First-principles data

Within r2SCANh, CrMoO3 in R-3 is found to have a cell volume per atom of 10.4 Å³/atom.
Within r2SCAN, ScMgCu in P-62m (spin-restricted) is found to have an elastic shear modulus of 21 GPa and a modulus of elasticity of 58 GPa.
Within PBE, Li7Sn in R-3m is found to have an E_coh per atom of 2.02 eV per atom and a Fermi-level density of states of 0.40 per eV per atom.
Within r2SCAN+U, NiCrO(AsO4) in C2/c is found to have a volumetric mass density of 4.80 g/cm3 and an energy relative to competing phases of 1 meV atom⁻¹.